r²SCAN gives orthorhombic Ti3V3MoW2Co3 (Imm2, no. 44) a ΔHf of -0.10 eV atom⁻¹.